DFT results

- rupture of the Si-N bond between SiF$_{2}$ and NH in ring SiF$_{2}$NH(SiH$_{2}$NH) (cluster model of silicon nitride) by HF with H$_{3}$O⁺ in water, explicit solvation by 3 extra waters, 1 molar etchant in preassociated form, associative channel: r2SCAN-D4/SMD//B3LYP-D4 (remark: this method missed its lab check; in ωB97M-V/SMD it lies below a neighboring minimum, so is no barrier from that side) ΔG$_{TS1}$ referenced to the separate reactants (Si–F bond making and H transfer, T = 25 °C) 25.2 kJ mol⁻¹
- Ge–Si bond cleavage in GeH$_{2}$(SiH$_{3}$)-SiH$_{3}$ (a cluster model of SiGe) by F⁻ in aqueous solution, explicit solvation by 6 extra waters, 1 molar etchant, direct channel, not via an adduct: LC-ωPBE-D3(BJ)/SMD//B3LYP-D4 (remark: this method missed its lab check; no saddle was found, so a constrained structure stands in for it) TS1 Gibbs energy minus the sum of the isolated reactant Gibbs energies (Ge-F formation, Ge-Si scission, T = 25 °C) 174.9 kJ mol⁻¹, G(TS2) − ΣG(isolated reactants) for the Ge–O bond-forming step at 25 °C 177.8 kJ mol⁻¹
- the aqueous cleavage of the Hf-O bond of Hf(OH)3-OHf(OH)3 (a cluster model of HfO2) by H3PO4, no further explicit waters, etchant at 1 mol/L, a path on which the metal first binds the new group: PBE0-D3(BJ)/SMD//B3LYP-D4 (remark: this method missed its lab check; in ωB97M-V/SMD it lies below a neighboring minimum, so is no barrier from that side; includes the metal's uptake of water; the metal may hold too few waters; forms with a further bridge, which can be much lower, were left out) first transition-state free energy referenced to the reactants at infinite separation (hafnium–oxygen bond formation, 25 °C) -30.8 kJ mol⁻¹, free energy of the hydrogen-transfer transition state TS2 with respect to the isolated reactants at 25 °C -37.3 kJ mol⁻¹, ΔG(TS3, H transfer) vs. separated reactants at 25 °C -62.0 kJ mol⁻¹
- HF-induced Si–H bond breaking in the silicon model cluster Si(SiH$_{3}$)$_{3}$–H in water, plus 2 explicit H2O, etchant conc. 1 M, proceeding associatively: ωB97M-V/SMD//B3LYP-D4 (remark: this method missed its lab check; in ωB97M-V/SMD it lies below a neighboring minimum, so is no barrier from that side) Gibbs free energy of the first transition state (Si-F bond formation and 2 H transfers) relative to the separated reactants at 25 °C 113.2 kJ mol⁻¹